DFT results

HSEsol run on (11-20) ordered Hg₀.₄Zn₀.₆Te surface [R3m, #160], 8.8 Å slab finished: computed smallest direct gap = 1.872 eV
DFT-PBEsol run on TiInF₅ [Imm2, #44] finished: computed smallest direct gap = 2.127 eV
DFT-r2SCAN run on rutile HfO₂ finished: computed smallest direct gap = 4.528 eV [experiment: HfO2 (phase not stated): smallest direct gap = 5.9 eV]
HISS run on TlHClBr [Cm, #8] finished: computed smallest direct gap = 5.011 eV
BLYP run on TiSi₂C₃ [Imm2, #44] finished: computed smallest direct gap = 1.181 eV
HISS+SOC run on Cs2PbBr4 [C2/m], (100) surface, 6.2 Å film finished: computed smallest direct gap = 3.935 eV
DFT-HSE06 run on MgHg4STe4 [I-4m2], (100) surface, 9.1 Å film finished: computed smallest direct gap = 1.273 eV
HISS run on Pb2CdSnTe4 [R3m], (11-20) surface, 4.5 Å film finished: computed smallest direct gap = 1.869 eV
DFT (LDA) run on NaCN₄H₃O [Pmma, #51], 2D form, 2L finished: computed smallest direct gap = 4.574 eV
vdW-DF2 run on ordered ZnS₀.₈Se₀.₂ [I-4m2, #119] finished: computed smallest direct gap = 1.734 eV
DFT-HSE06 run on (10-10) MgSr₂S₃ surface [P-3m1, #164], 14.0 Å slab finished: computed smallest direct gap = 2.650 eV
GW (G0W0@r²SCAN) run on InAgP₂Se₆ [P-31c, #163], 2D form, 2L finished: computed smallest direct gap = 2.284 eV
HSE12s run on Rb2KOCl [Cmcm], (110) surface, 11.8 Å film finished: computed smallest direct gap = 1.805 eV
HISS run on (110) ZnCaAs surface [C2/m, #12], 11.6 Å slab finished: computed smallest direct gap = 0.819 eV
DFT-HSE06 run on (010) MgSrBaAs₂ surface [Cmc2₁, #36], 17.3 Å slab finished: computed smallest direct gap = 1.423 eV
SG4 run on YLi₂O₆I [R-3, #148] finished: computed smallest direct gap = 3.370 eV